Calculated properties

Task: estimate the DD-PBE0 on HSE06 geometries result for Fe on Ga's site next to P on N's site in wurtzite GaN (P63mc) (charge 0, spin 5/2, about C3v symmetry, nucleus: Ga with 4 N at 1.93 to 1.96 Å, 2.94 Å from the atom with the most spin, mean of 3 alike).
Answer: quadrupole coupling eQVzz/h of ⁶⁹Ga -6.67 MHz and net spin on the atom (in its Voronoi cell) 0.008 electrons